## Pt$_{13}$Ni$_{3}$ (space group Amm2, orthorhombic)
r²SCAN results
density: 19.24 g/cm³
energy above competing phases: 25 meV/atom
cohesive energy: 5.54 eV/atom
states at Fermi level: 1.11 per eV per atom

## guanajuatite (bismuth triselenide)
optB88-vdW results
density: 7.47 g/cm³
energy above competing phases: 23 meV/atom
experiment: Bi2Se3 (R-3m): density 7.27 g/cm³ (solid at its melting point)